MACE-MPA-0 (machine-learned potential) predicts that a neutral native nickel interstitial in Al2CuHf2Ni3 (No. 156) (32-atom simulation cell, with respect to the elemental phases) has an E_f of -0.05 eV.
r²SCAN+rVV10 gives neutral interstitial lithium in AlCl3 (No. 148) (supercell of 32 atoms, under aluminum-rich conditions) (remark: doubtful) an E_f of 0.99 eV.
hybrid DFT (HSE06) gives a neutral silver monovacancy in AgPd2Y5 (No. 69) (32-atom simulation cell, with respect to the elemental phases) (remark: doubtful: it includes the strain energy of another functional's geometry) an E_f of 1.47 eV.
hybrid DFT (HSE06) gives a neutral Pd vacancy (4-fold site) in La2Pd3TiGe4 (P-4m2) (30-atom cell, from the pure elements) (remark: doubtful: it includes the strain energy of another functional's geometry) an E_f of 3.05 eV.
mBEEF gives a neutral native indium interstitial in ordered InP0.75As0.25 (No. 156) (32-atom simulation cell, with respect to the elemental phases) (remark: doubtful: it includes the strain energy of another functional's geometry) an E_f of 2.96 eV.
DFT (r2SCAN) predicts that a neutral Tl-on-Ag antisite in PdAgTl2Cl6 (Fm-3m) (40-atom cell, from the pure elements) has an E_f of -0.44 eV.
hybrid DFT (HSE06) predicts that a neutral phosphorus monovacancy in LiNi2P2 (No. 139) (25-atom simulation cell, with respect to the elemental phases) (remark: doubtful: it includes the strain energy of another functional's geometry) has an E_f of 2.43 eV.
r²SCAN+rVV10 gives neutral calcium on the barium site in BaCa2PtSr (No. 123) (30-atom simulation cell, with respect to the elemental phases) an E_f of -0.03 eV.
PET-OMAD-S (machine-learned potential) gives neutral iridium on the scandium site (14-fold site) in CuIr2Sc3 (No. 123) (24-atom simulation cell, with respect to the elemental phases) an E_f of 1.60 eV.
DFT (PBEsol) predicts that a neutral Ag-on-Co antisite in Ti4CoAg (P4/mmm) (24-atom cell, from the pure elements) has an E_f of 1.53 eV.
DFT (r2SCAN) gives neutral interstitial nitrogen in Ag2Cu7 (No. 12) (supercell of 27 atoms, under silver-rich conditions) an E_f of 1.62 eV.
SevenNet-0 (machine-learned potential) predicts that a neutral zirconium monovacancy in Be17Zr2 (No. 166) (supercell of 38 atoms, under beryllium-rich conditions) has an E_f of 1.64 eV.
DFT (PBEsol) predicts that a neutral Y interstitial in MgY2S3 (P-3m1) (24-atom cell, from the pure elements) has an E_f of 4.38 eV.
PET-MAD-S 1.6 (machine-learned potential) gives a neutral antimony monovacancy (5-fold site) in MgPd4Sb3Sr2 (No. 115) (30-atom simulation cell, with respect to the elemental phases) an E_f of 2.82 eV.
DFT (PBEsol) gives a neutral In vacancy in Sc3In (Pm-3m) (32-atom cell, Sc-rich) an E_f of 2.56 eV.
DFT-LDA predicts that neutral sulfur on the gallium site in Ga2Mg2S5 (No. 164) (36-atom simulation cell, with respect to the elemental phases) (remark: doubtful: it includes the strain energy of another functional's geometry) has an E_f of 3.25 eV.
DFT (PBEsol) gives a neutral bismuth monovacancy (4-fold site) in Bi4HfNi4Zr2 (No. 42) (33-atom simulation cell, with respect to the elemental phases) an E_f of 4.43 eV.
r²SCAN+D3(BJ)-ATM predicts that a neutral phosphorus monovacancy (site 5 of 7) in ordered Ga0.875Al0.125P0.875As0.125 (No. 8) (32-atom simulation cell, with respect to the elemental phases) has an E_f of 3.68 eV.
DFT (r2SCAN) predicts that a neutral germanium monovacancy (site 2 of 7) in ordered Ge0.7Si0.3 (No. 8) (supercell of 30 atoms, under silicon-rich conditions) has an E_f of 3.31 eV.
r²SCAN+rVV10 gives a neutral carbon monovacancy (site 2 of 3) in CCrHfN (No. 156) (48-atom simulation cell, with respect to the elemental phases) (remark: doubtful: it includes the strain energy of another functional's geometry) an E_f of 1.85 eV.
r²SCAN+SOC gives a neutral lead monovacancy (site 5 of 7) in Pb7SSe5Te (No. 8) (42-atom simulation cell, with respect to the elemental phases) (remark: doubtful: it includes the strain energy of another functional's geometry) an E_f of 2.06 eV.
DFT (r2SCAN) gives a neutral Bi vacancy (site 1 of 2) in NaRuBi2O6 (R3) (30-atom cell, from the pure elements) an E_f of 4.30 eV.
DFT (r2SCAN) predicts that a neutral germanium monovacancy in AgGeMg2Te4 (No. 121) (32-atom simulation cell, with respect to the elemental phases) has an E_f of 0.07 eV.
DFT (r2SCAN) predicts that a neutral vanadium monovacancy (site 2 of 3) in C2P2TiV3 (No. 156) (32-atom simulation cell, with respect to the elemental phases) has an E_f of 4.22 eV.
DFT (PBEsol) predicts that neutral interstitial oxygen in CaF6Si (No. 148) (32-atom simulation cell, with respect to the elemental phases) has an E_f of 2.38 eV.
MACE-MPA-0 (machine-learned potential) gives neutral interstitial argon in AuGeLa2 (No. 11) (32-atom simulation cell, with respect to the elemental phases) an E_f of -0.33 eV.
rSCAN predicts that a neutral Pt vacancy (site 2 of 3) in Ti5Pt5Ge3Si2 (Imm2) (30-atom cell, from the pure elements) (remark: doubtful: it includes the strain energy of another functional's geometry) has an E_f of 3.49 eV.
hybrid DFT (HSE06) predicts that a neutral Ca-on-Sr antisite (site 2 of 2) in Sr3Ca4Zn (P4/mmm) (32-atom cell, from the pure elements) (remark: doubtful: it includes the strain energy of another functional's geometry) has an E_f of -0.06 eV.
r²SCAN+SOC gives a neutral H interstitial in BaPdRhGe2 (I-4m2) (25-atom cell, from the pure elements) (remark: doubtful: it includes the strain energy of another functional's geometry) an E_f of 0.50 eV.
DFT (r2SCAN) predicts that a neutral silicon monovacancy (next to 2 Ni, 2 Pt and 6 Ti) in NiPt2Si3Ti3 (No. 44) (36-atom simulation cell, with respect to the elemental phases) has an E_f of 4.61 eV.
hybrid DFT (HSE06) predicts that neutral tin on the platinum site in Pt2S2Se4Sn (No. 12) (27-atom simulation cell, with respect to the elemental phases) (remark: doubtful: it includes the strain energy of another functional's geometry) has an E_f of 0.40 eV.
DFT (r2SCAN) gives a neutral niobium monovacancy in Ba2GaNbO6 (No. 123) (40-atom simulation cell, with respect to the elemental phases) an E_f of 16.28 eV.